DD-PBE0 on HSE06 geometries run on gallium nitride, substitutional silicon on the gallium site adjacent to substitutional calcium on the gallium site, charge +1, spin 1/2, about C1 symmetry, nucleus: Ga with 4 N at 1.92 to 1.96 Å, 1.96 Å from the atom with the most spin finished: ⁶⁹Ga nuclear quadrupole coupling eQV_zz/h = 20.4 MHz, Voronoi spin population of the atom = -0.007 electrons
r²SCAN on HSE06 geometries run on beta-gallium oxide, lithium in an interstitial position adjacent to substitutional nitrogen on the oxygen site, charge +1, spin 1/2, on the O site with 3 Ga at a mean 1.87 Å, about C1 symmetry, nucleus: Ga with 5 O at 1.94 to 2.13 Å and 1 N at 1.95 Å, 1.95 Å from the atom with the most spin finished: ⁶⁹Ga nuclear quadrupole coupling eQV_zz/h = -27.3 MHz, Voronoi spin population of the atom = -0.006 electrons